* clean (0001) surface of ruthenium, surface Ru atom (bonded to 9 Ru, and to O of the adsorbate; level with the adsorbate-free surface's top heavy atom; one of 2 alike) beside intact adsorbed HCHO, surface concentration Γ = 0.99 nm⁻²: RPBE ΔSCF on r2SCAN+rVV10 geometries binding energy Eb of the ruthenium 3d5/2 level with respect to the Fermi energy after calibration to one experimental line 279.80 eV, ΔBE(Ru 3d5/2) vs. the substrate peak -0.19 eV
* isolated Co⁰–Sr⁰ atom pair, lowest electronic state found, classical scattering, repulsive part of the potential, Sr projectile on a stationary Co target, lab-frame energy: scalar-relativistic r2SCAN (remark: not checked against measurements) elastic stopping cross section at 249 eV 433 eV Å², elastic stopping cross section at 746 eV 840 eV Å², elastic stopping cross section at 2487 eV 1600 eV Å², elastic stopping cross section at 7460 eV 2470 eV Å²
* gaseous TiCpF, name: (cyclopentadienyl)fluorotitanium: r2SCAN-D4//ωB97X-D3(BJ) (remark: not checked against measurements; a ground state's spin is unsure) EA_ad 0.56 eV, first VDE of the corresponding monoanion 0.58 eV
* CHCHC(O)CHCCHC on the (111) surface of nickel: r2SCAN+rVV10//rev-vdW-DF2 (remark: the same calculation in rev-vdW-DF2 missed its lab check) E_f [CH₄(g)/H₂O(g)/H₂(g) reference] 9.24 eV